Within PBEsol ΔSCF on r2SCAN+rVV10 geometries, a Cl atom (bonded to Si of the surface) of reacted MoOCl4 (split into Cl3MoO (on O) and Cl (on Si)) on F-terminated amorphous SiO$_{2}$ (4.1 F nm⁻²) (coverage 0.69 × 10¹⁴ cm⁻²) (remark: its lab check passed, but had no case like this; one small patch, and a learned potential made the glass; the surface is metastable, as it has a lower form; other products may be lower) is found to have a BE(Cl 2p3/2) relative to E$_{vac}$ of the surface prior to adsorption (single-line experimental calibration) of 205.97 eV.
Within ωB97X-D3(BJ), the gas-phase ligand exchange WH2Cp2 + Al(CH3)2Cl → WHCp2Cl + AlH(CH3)2 is found to have a length of the new tungsten–chlorine bond in the first reaction product of 2.45 Å, a Mayer bond order of the new W-Cl bond in the first product of 0.83, a q$_{Hirshfeld}$(W) in product 1 of 0.27 e, a distance between the newly bonded Al and H atoms in the second product of 1.59 Å, an Al–H Mayer bond order in the second product (new bond) of 0.94 and a Hirshfeld charge at the Al center of the second product of 0.55 e.
Within ωB97M-V//ωB97X-D3(BJ), the gas-phase dissociation Cu(NH2)2⁻ → Cu(NH2)⁻ + NH2 (remark: not checked against measurements; the double hybrid and the other functionals disagree) is found to have a dissociation energy (T = 0 K) of 3.75 eV.
gaseous AlF2I (10 Pa in 100 Pa of N2) was studied in unimolecular rate theory on ωB97M(2)//PBE0-D3(BJ) (remark: the same calculation in ωB97M-V missed its lab check on main-group rates), where its log10 of the upper limit to the total single-step unimolecular decomposition rate in s⁻¹ at 100 °C equals -32.8, its log10 of the upper limit to the total single-step unimolecular decomposition rate in s⁻¹ at 200 °C equals -23.3, its log10 of the upper limit to the total single-step unimolecular decomposition rate in s⁻¹ at 300 °C equals -17.2 and its log10 of the upper limit to the total single-step unimolecular decomposition rate in s⁻¹ at 400 °C equals -13.0.
an additional gold atom in the amorphous WN matrix (geometry-optimized from the largest cavities, site average) was studied in DFT (r2SCAN) (remark: a learned potential made the glass), where its Au Bader charge in the transition state for the lowest-barrier migration hop equals -0.43 e, its Au Bader volume in the transition state for the lowest-barrier migration hop equals 20.4 Å^3, its Au magmom at the transition state of the easiest hop equals 0.0 μB and its d$_{NN}$(Au) at the saddle point of the lowest-barrier hop equals 2.32 Å.
Within HSE06+rVV10 on r2SCAN+rVV10 geometries, one Sn adatom on free-standing monolayer 1H-MoS$_{2}$ with one Mo replaced by Nb (remark: the same calculation in r2SCAN+rVV10 missed its lab check) is found to have an E$_{ads}$ at the most favorable site, referenced to the isolated atom, positive for binding of 2.86 eV, an E$_{TS}$ − E$_{free}$ atom for penetration through the sheet of 3.41 eV, an energy at the most stable site relative to an adatom on the pristine sheet of -1.70 eV and a transition-state energy for passing through the sheet, relative to an adatom on the pristine sheet of 4.56 eV.
Mn substituting for Si at the (110) twin boundary in MnP-type NiSi (one solute atom per 0.68 nm²) was studied in DFT (r2SCAN) (remark: not checked against measurements), where its min E$_{seg}$ vs. substitutional solute in bulk NiSi (E$_{seg}$ < 0: segregation favored) equals -0.71 eV.
Within r2SCAN+rVV10, HfO$_{2}$ in the tetragonal P42/nmc phase with 6.25% silicon and 6.25% cerium substitution on the cation sublattice (no applied stress, one SQS realization with cell contents Hf$_{28}$Si$_{2}$Ce$_{2}$O$_{64}$) (remark: not checked against measurements; the tetragonal cell is distorted, and is tetragonal only on average) is found to have a shortest cell edge in the pseudocubic setting of 5.048 Å, an intermediate pseudocubic lattice constant of 5.060 Å and a longest edge of the pseudocubic cell of 5.256 Å.
gaseous NiCl2(OMe2) (name: dichloro(dimethyl ether)nickel) was studied in ωB97M-V//ωB97X-D3(BJ), where its chlorine 3p content of the orbital vacated by vertical electron removal equals 75 %, its nickel 3d content of the orbital vacated by vertical electron removal equals 24 % and its rms radius of the orbital vacated by ionization without geometry relaxation equals 2.1 Å.
the reaction Ru(cymene)(tmm)* → Ru(cyclo[C(C(CH3)2)CHCHC(CH3)CHCH])(tmm)* + H* on Ru(0001) precovered with 5.0 H per nm² (1.59 nm² cell, cymene: p-cymene, tmm: trimethylenemethane) was studied in optB88-vdW//rev-vdW-DF2 (remark: the same calculation in rev-vdW-DF2 missed its lab check on clean surfaces' barriers; the search may have missed a lower arrangement of the layer), where its E$_{TS}$ − E$_{IS}$, with the adsorbed reactant as initial state equals 0.28 eV and its change in transition-state energy from the clean surface, with both energies relative to the gas equals 0.13 eV.
zinc blende Al0.75Sc0.25N with Zr on 12.5% of the cation sites and compensating vacancies on 4.17% of the cation sites (stress-free, one quasi-random Al28Sc12Zr6N48 cell) was studied in DFT (PBEsol) (remark: not checked against measurements), where its energy above the wurtzite phase equals 152.0 meV per formula unit.
Tricarbonyl(trimethylenemethane)ruthenium adsorbed on a full inhibitor layer of butylphosphonic acid (bound by BuPO3H2 → PC4H10O3* + ½ H2; 5.9 per nm²), less one molecule per cell, on bare Mo(110) slab (1.54 nm² supercell, gas pressure 10 Pa) was studied in transition-state theory on rev-vdW-DF2//r2SCAN+rVV10 (remark: not checked against measurements; the reference layer relaxed to a lower form; with estimated vibrations), where its log10 of the equilibrium fractional coverage by the intact molecule at 250 °C, ignoring reactions equals -11.2.
SiH2(NEt2)2 adsorbed on bare α-Al2O3(0001) (adsorbed as the whole molecule, 0.73 per square nanometre) was studied in HSE06-D3//r2SCAN+rVV10 (remark: not checked against measurements; partly dissociated, with a bond stretched by over 18%), where its electronic adsorption energy ΔE$_{ads}$, exothermic negative equals -3.61 eV.
Within scalar-relativistic ωB97M-V, a pair of neutral C and Tl atoms in vacuum (lowest-lying state found, measured from the free-atom dissociation limit) (remark: not checked against measurements) is found to have an interaction energy at a separation of 0.2 Å of 7677.1 eV, an interaction energy at a separation of 0.25 Å of 4768.2 eV, an interaction energy at a separation of 0.3 Å of 3127.9 eV, an interaction energy at a separation of 0.35 Å of 2115.9 eV, an interaction energy at a separation of 0.4 Å of 1481.1 eV and an interaction energy at a separation of 0.45 Å of 1070.4 eV.
Within r2SCAN-D4//ωB97X-D3(BJ), the gas-phase dissociative electron attachment e⁻ + CF3CHFCF3 → CF3CHCF3 + F⁻ (parent molecule: 1,1,1,2,3,3,3-heptafluoropropane) (remark: not checked against measurements) is found to have a thermochemical reaction threshold ΔE(0 K) of 1.17 eV.
Within PBE0-D3(BJ), the gas-phase reaction P(NEt2)3 → P(NHEt)(NEt2)2 + C2H4 (remark: not checked against measurements) is found to have a reaction enthalpy change, ΔH$_{rxn}$ (298 K) of 86.2 kJ mol⁻¹ and a ΔS(298 K, 1 bar) for the reaction of 180 J/(mol K).
hydrogen interstitial (H_i) in low-density amorphous InGaZnO$_{4}$, density 4.75 g/cc (charge -1, hydroxyl configuration, O coordinated to Zn at 2.02 Å and In at 2.09 Å, second-nearest O to H at 1.92 Å) was studied in DFT (r2SCAN) (remark: a learned potential made the glass; this method's wavenumbers just missed their lab check), where its ν_O-H (harmonic) equals 3410 cm-1, its d_O-H equals 0.982 Å and its H Bader charge equals 0.60 e.
the aqueous reaction between the OH⁻ anion and SiH$_{3}$-Cl that breaks the Si–Cl bond (adduct-free direct pathway, 1 M etchant, 3 added explicit waters) was studied in ωB97M-V/C-PCM//B3LYP-D4 (remark: this method missed its lab check; no saddle was found, so a constrained structure stands in for it; in ωB97M-V/SMD it lies below a neighboring minimum, so is no barrier from that side), where its activation free energy with respect to the isolated reactants at 25 °C (Si–Cl scission with Si–O formation and H transfer) equals 33.7 kJ mol⁻¹.
Within ωB97M-V/SMD//B3LYP-D4, the aqueous cleavage of the Si-C bond of SiF3-CH3 (a cluster model of a low-k organosilicate) by HF2⁻ (6 further explicit waters, etchant at 1 mol/L, associative path) (remark: this method missed its lab check; no saddle was found, so a constrained structure stands in for it) is found to have an activation free energy ΔG‡ from the isolated reactants to TS1 at 25 °C (H transfer with formation of the Si-F bond) of 46.9 kJ mol⁻¹.
Within HSE06 on r2SCAN geometries, an O atom (bonded to 2 In and 2 Zn; 2.88 Å from the defect) at an O vacancy holding two H (charge +2; as one H on metal and a hydroxyl; the missing O was bonded to 3 In and 1 Ga; nearest metals Ga at 1.8 Å, In at 2.3 Å, In at 2.5 Å, In at 2.5 Å and Ga at 3.6 Å) in amorphous In-Ga-Zn-O (In:Ga:Zn = 2:1:2) (remark: such values missed their lab check; a learned potential made the glass) is found to have a C_Q(¹⁷O) of -1.93 MHz.
B4 ZnO with 6.25 uncompensated O vacancies per 100 O sites (σ = 0, Zn$_{48}$O$_{45}$ supercell) was studied in DFT (LDA) (remark: the same calculation in HSE06 missed its lab check), where its calculated E$_{gap}$ (counting any defect levels) equals 1.92 eV.
the gas-phase reaction [Sc(tBu)3]2 → 2 Sc(tBu)3 was studied in PBE0-D3(BJ) (remark: not checked against measurements; the functionals disagree widely; a species has a lower, rearranged form), where its enthalpy change of dissociation at 298 K equals 108.8 kJ mol⁻¹ and its ΔS(298 K, 1 bar) for the reaction equals 253 J/(mol K).
Within PBE0-D3(BJ), gaseous Se(tBu)2 is found to have an interatomic distance between the central selenium atom and the carbon atom of the ligand of 1.990 Å, an intrinsic atomic orbital charge on the central Se of 0.04 e and a net atomic charge of the central selenium atom by Bader partitioning of 0.06 e.
(CH₃)₂NNH₂* dissociation into N(CH₃)₂* and NH₂* on F-precovered Ir(111) (9.7 F/nm²) (slab area 1.03 × 10⁻¹⁴ cm² per cell) was studied in harmonic transition-state theory on RPBE//rev-vdW-DF2 (remark: the barrier may be too low, as DFT didn't follow the whole path), where its log₁₀ of the forward rate constant k$_{f}$ (s⁻¹) at 200 °C equals 4.9, its log₁₀ of the forward rate constant k$_{f}$ (s⁻¹) at 300 °C equals 6.5, its log₁₀ of the forward rate constant k$_{f}$ (s⁻¹) at 400 °C equals 7.5 and its base-10 logarithm of the per-site reverse rate constant in s⁻¹ at 300 °C and unit coverages equals 3.9.